At the DD-PBE0 level, V_O in a-In-Zn-O (In:Zn = 5:1) (avg. over sites) (remark: a learned potential made the glass; not checked against measurements; some of its traps are shallow in r2SCAN, and may ionise in a larger cell; leaves out sites that trap nothing; at some sites another trap is over 1 eV lower) shows an Ec − ε(2+/0) of -0.38 eV.
According to r2SCAN+rVV10 + spin-orbit coupling, Pb-for-N substitution in a suspended h-BN monolayer (remark: the conduction band edge is a weakly bound state; such values missed their lab check) has an Ec − ε(2+/1+) of 6.94 eV, an Ec − ε(1+/0) of 4.05 eV and an Ec − ε(0/1−) of 1.67 eV.
According to HISS, interstitial H in amorphous In-Ge oxide (In:Ge = 5:1) (155-atom sample no. 1) (remark: a learned potential made the glass; not checked against measurements) has an E_CBM − ε(+1/-1) for the lowest-energy site at each q (hydride only at q = -1) of -0.77 eV and a depth of the thermodynamic transition level ε(+1/-1) below the CBM, using the most stable site for each charge of -0.48 eV.
At the HISS level, hydrogen interstitial defect in a-In-W-O, In/W = 14/1 (avg. over sites) (remark: a learned potential made the glass; not checked against measurements; single trapped electrons weren't searched, and may be lower in hybrids; some of its traps are shallow in r2SCAN, and may ionise in a larger cell) shows an Ec − ε(1+/1−) of -0.55 eV and a thermodynamic transition level ε(+1/-1) measured downwards from the CBM, after any downhill hop in each charge state of -0.55 eV.
According to HSE, O vacancy in low-density a-InGaZnO4 (density 5.24 g/cm³) (S2 (168-atom structural model)) (remark: a learned potential made the glass; not checked against measurements; the RPA puts such levels lower in energy) has a depth of the thermodynamic transition level ε(+2/0) below the CBM, using the most stable site for each charge of 0.08 eV.
According to HISS, H interstitial in amorphous In-Hf-Zn-O (In:Hf:Zn = 3:1:2) (S2 (145-atom structural model)) (remark: a learned potential made the glass; not checked against measurements) has an E_CBM − ε(+1/-1) for the lowest-energy site at each q (hydride only at q = -1) of -0.39 eV and a depth of the thermodynamic transition level ε(+1/-1) below the CBM, using the most stable site for each charge of -0.39 eV.
According to HSE, a hafnium atom occupying a lead lattice site in tetragonal lead titanate (remark: spin-orbit coupling matters here, and is left out; less sure for a partly filled d or f shell; the host's gap is unsure) has an Ec − ε(2+/1+) of 0.45 eV.
At the DD-PBE0 level, oxygen interstitial defect in a-In-Zn-O, In/Zn = 1/1 (site whose q = 0 relaxed structure is a peroxide, cation distances 1.96 Å (Zn) and 2.09 Å (Zn) for one O, 2.06 Å (Zn) and 2.13 Å (In) for the other) (remark: a learned potential made the glass; not checked against measurements, and a related check on crystals missed; a single hole may be bound too weakly; one site in one model) shows an Ec − ε(0/1−) of 0.21 eV, an Ec − ε(1−/2−) of 1.36 eV, an ε(0/1−) − Ev of 2.33 eV and an ε(1−/2−) − Ev of 1.17 eV.
At the DD-RSH-CAM level, a silicon atom occupying a sulfur lattice site in 2H-molybdenum disulfide (remark: a charge may not be stable) shows an Ec − ε(1−/2−) of 0.28 eV.
At the HSE06 (relaxed in HSE06) level, the nitrogen-on-oxygen substitutional defect in amorphous indium-gallium-zinc oxide (In:Ga:Zn molar ratio of 4:1:1) (in place of an O atom that had three In nearest neighbors at 2.04, 2.09 and 2.12 Å) (remark: a learned potential made the glass; not checked against measurements, and a related check on crystals missed; one site in one model) shows an Ec − ε(1+/0) of 0.26 eV, an ε(1+/1−) − Ev of 2.12 eV and an ε(1+/0) − Ev of 2.07 eV.
At the r2SCAN with HSE06 band edges level, zinc at an interstitial site in Al7BN8 [Cm] (alloy with ordered site occupancies) (remark: a lower state may be missing; the guest may have taken a host atom's site; the host's gap may be too narrow) shows an Ec − ε(1+/0) of 1.83 eV.
According to r²SCAN, hydrogen interstitial defect in a-Sn-Zn-O, Sn/Zn = 1/1 (mean over samples) (remark: a learned potential made the glass; not checked against measurements; the RPA puts such levels lower in energy) has an E_CBM − ε(+1/-1) for the lowest-energy site at each q (hydride only at q = -1) of -1.18 eV.
According to r²SCAN, O interstitial in amorphous In-Ga-Zn-O (In:Ga:Zn = 3:2:1) (at a site where it rests at charge 0 as a peroxide ion, with O bonded to Ga at 1.89 Å, Ga at 2.06 Å, and O bonded to Ga at 2.08 Å, In at 2.15 Å, In at 2.34 Å) (remark: a learned potential made the glass; not checked against measurements, and a related check on crystals missed; a single hole may be bound too weakly; one site in one model) has an Ec − ε(0/1−) of 0.62 eV, an Ec − ε(1−/2−) of 0.92 eV, an ε(0/1−) − Ev of 0.83 eV and an ε(1−/2−) − Ev of 0.53 eV.
At the HSE level, an O vacancy in amorphous In-Ga-Zn oxide (In:Ga:Zn = 3:1:1) (168-atom sample no. 7) (remark: a learned potential made the glass; not checked against measurements; the RPA puts such levels lower in energy) shows a depth of the thermodynamic transition level ε(+2/0) below the CBM, using the most stable site for each charge of -0.52 eV.
At the HSE level, interstitial H in amorphous In2O3 (in cells of 150 atoms) (S3 (150-atom structural model)) (remark: a learned potential made the glass; not checked against measurements; the RPA puts such levels lower in energy; the trap may ionise in a larger cell) shows a depth of the thermodynamic transition level ε(+1/-1) below the CBM, using the most stable site for each charge of -1.52 eV.
According to HISS, nitrogen substituting for oxygen in amorphous gallium zinc oxide with Ga:Zn = 2:1 (avg. over sites) (remark: a learned potential made the glass; not checked against measurements, and a related check on crystals missed; a single hole may be bound too weakly) has an Ec − ε(1+/0) of 2.07 eV, an Ec − ε(0/1−) of 1.69 eV, an ε(1+/0) − Ev of 1.96 eV and an ε(0/1−) − Ev of 2.35 eV.
At the HSE level, hydrogen interstitial defect in a-In-Si-O, In/Si = 5/1 (mean over samples) (remark: a learned potential made the glass; not checked against measurements; the RPA puts such levels lower in energy) shows an E_CBM − ε(+1/-1) for the lowest-energy site at each q (hydride only at q = -1) of -1.01 eV.
According to DD-PBE0, interstitial O in amorphous In-Ga-Zn oxide (In:Ga:Zn = 2:1:2) (at a site where it rests at charge 0 as a peroxide ion, with O bonded to Ga at 1.97 Å, In at 2.24 Å, and O bonded to Zn at 1.98 Å, Zn at 2.00 Å, Zn at 2.43 Å) (remark: a learned potential made the glass; not checked against measurements, and a related check on crystals missed; one site in one model; a lower form exists; includes a lasting rearrangement of the glass) has an Ec − ε(0/2−) of 1.18 eV and an ε(0/2−) − Ev of 1.89 eV.
According to DD-RSH-CAM, interstitial Zn in hexagonal La2O3 [P-3m1] (remark: r2SCAN misplaces the host's 4f levels; a lower state may be missing; the host's gap may be too wide; this method missed its lab check) has an Ec − ε(0/1−) of 1.29 eV and an Ec − ε(1−/3−) of 0.85 eV.
According to HSE, an O vacancy filled by one H in amorphous In-Ga-Mg oxide, In:Ga:Mg atomic ratio 1:1:1 (avg. over sites) (remark: a learned potential made the glass; not checked against measurements; the RPA puts such levels lower in energy; some of its traps are shallow in r2SCAN, and may ionise in a larger cell) has an Ec − ε(1+/1−) of -0.28 eV and a thermodynamic transition level ε(+1/-1) measured downwards from the CBM, after any downhill hop in each charge state of -0.42 eV.
At the DD-RSH-CAM level, aluminum at an interstitial site in sinoite (disilicon dinitride oxide) (remark: a lower state may be missing; the host's gap may be too wide; this method missed its lab check) shows an Ec − ε(2−/3−) of 1.41 eV.
At the DD-PBE0 level, nitrogen substituting for oxygen in amorphous gallium zinc oxide with Ga:Zn = 5:1 (on a threefold-coordinated O site with Ga (1.81, 1.92 Å) and Zn (2.02 Å) neighbors in the pristine host) (remark: a learned potential made the glass; not checked against measurements, and a related check on crystals missed; a single hole may be bound too weakly; one site in one model) shows an Ec − ε(1+/0) of 2.14 eV, an Ec − ε(0/1−) of 2.07 eV, an ε(1+/0) − Ev of 2.56 eV and an ε(0/1−) − Ev of 2.63 eV.
According to HSE06 (relaxed in HSE06), H interstitial in amorphous In-Al-Zn-O (In:Al:Zn = 3:1:2) (avg. over sites) (remark: a learned potential made the glass; not checked against measurements; the RPA puts such levels lower in energy; some of its traps are shallow in r2SCAN, and may ionise in a larger cell) has an Ec − ε(1+/1−) of -0.57 eV and a thermodynamic transition level ε(+1/-1) measured downwards from the CBM, after any downhill hop in each charge state of -0.58 eV.
According to HSE06 (relaxed in HSE06), interstitial O in amorphous In-Ga-Zn oxide (In:Ga:Zn = 2:1:1) (at a site where it rests at charge 0 as a peroxide ion, with O bonded to In at 2.25 Å, In at 2.34 Å, and O bonded to In at 2.23 Å, In at 2.29 Å, In at 2.30 Å) (remark: a learned potential made the glass; not checked against measurements, and a related check on crystals missed; one site in one model; includes a lasting rearrangement of the glass) has an Ec − ε(1−/2−) of 1.29 eV and an ε(1−/2−) − Ev of 0.91 eV.
At the DD-RSH-CAM level, a zirconium atom occupying a germanium lattice site in orthorhombic germanium selenide (remark: a less sure level; less sure for a partly filled d or f shell) shows an Ec − ε(1+/0) of 0.10 eV.
At the r²SCAN level, H_O in a-InSnO (In:Sn = 1:1) (avg. over sites) (remark: a learned potential made the glass; not checked against measurements; the RPA puts such levels lower in energy; some of its traps are shallow in r2SCAN, and may ionise in a larger cell; leaves out sites that trap nothing; at some sites another trap is over 1 eV lower) shows an Ec − ε(1+/1−) of -0.97 eV and a thermodynamic transition level ε(+1/-1) measured downwards from the CBM, after any downhill hop in each charge state of -1.33 eV.
At the HSE06 (relaxed in HSE06) level, oxygen interstitial defect in a-In-Ga-O, In/Ga = 3/1 (avg. over sites) (remark: a learned potential made the glass; not checked against measurements, and a related check on crystals missed) shows an Ec − ε(0/1−) of 0.16 eV.
At the HSE level, H_O in a-InAlO (In:Al = 2:1) (avg. over sites) (remark: a learned potential made the glass; not checked against measurements; the RPA puts such levels lower in energy; some of its traps are shallow in r2SCAN, and may ionise in a larger cell; at some sites another trap is over 1 eV lower) shows an Ec − ε(1+/1−) of -0.66 eV and a thermodynamic transition level ε(+1/-1) measured downwards from the CBM, after any downhill hop in each charge state of -0.77 eV.
At the r²SCAN level, H interstitial in amorphous In-Ga-Sn-O (In:Ga:Sn = 4:1:1) (avg. over sites) (remark: a learned potential made the glass; not checked against measurements; the RPA puts such levels lower in energy; some of its traps are shallow in r2SCAN, and may ionise in a larger cell) shows an Ec − ε(1+/1−) of -1.19 eV and a thermodynamic transition level ε(+1/-1) measured downwards from the CBM, after any downhill hop in each charge state of -1.18 eV.
At the DD-PBE0 level, interstitial O in amorphous Ga-Zn oxide (Ga:Zn = 1:1) (mean over sites) (remark: a learned potential made the glass; not checked against measurements, and a related check on crystals missed) shows an Ec − ε(0/2−) of 1.98 eV and an ε(0/2−) − Ev of 2.22 eV.
At the r²SCAN level, chlorine substituting for oxygen in amorphous indium zinc oxide with In:Zn = 2:1 (site of an O atom bonded in the pristine cell to Zn at 1.87 Å, In at 2.04 Å, Zn at 2.05 Å) (remark: a learned potential made the glass; not checked against measurements; one site in one model; one of its charges may have a lower form; includes a lasting rearrangement of the glass; in a larger cell the conduction band may take its electrons) shows an Ec − ε(1+/1−) of -1.26 eV.